DFT results

We ran DFT (PBEsol) on a (110)-oriented NbAu₄Ag surface in P4/mmm (film 8.1 angstroms in thickness) and found that its WF is 4.79 eV.